Simulation summary

ZrZnPb$_{2}$ [P4/mmm, No. 123], under an applied pressure of 1.5 GPa by HSE06 → volume 22.5 Å³/atom